DFT results

interstitial H atom in the vicinity of the a-HfO2/a-Al2O3 interface, z = 1.9 Å into a-Al2O3 (z = 0 at interface 1), nearest bonded atoms 1 O at q = +1 and 2 Al at q = -1 by TASK (remark: one site in one model; one charge is only metastable; the H stays a proton, with its electrons on the stack's own atoms; the same calculation in HSE06 missed its lab check) → defect level (+1/0) above E_V of a-HfO2 5.78 eV
oxygen vacancy near the a-HfO2/a-SiO2 interface (model 2), d_int = 0.3 Å (in a-HfO2, from interface #1) by TASK (remark: one site in one model; a metastable level in HSE06; the same calculation in HSE06 missed its lab check) → defect level (+1/0) above E_V of a-HfO2 2.32 eV